anatase TiO2 (I41/amd, No. 141), F dopant on an O site paired with a N dopant on an O site (F_O–N_O), charge +1, spin 1/2, about Cs symmetry, nucleus: Ti with 4 O at 1.85 to 1.93 Å, 1 N at 2.00 Å and 1 F at 2.26 Å, 2.0 Å from the atom with the most spin / PBEsol on HSE06 geometries (remark: this charge is never the stable one) / isotropic ⁴⁷Ti hyperfine coupling a 3.76 MHz / axial ⁴⁷Ti hyperfine coupling b (A∥ = a + 2b) 0.24 MHz / quadrupole coupling eQVzz/h of ⁴⁷Ti 34.9 MHz / net spin on the atom (in its Voronoi cell) -0.018 electrons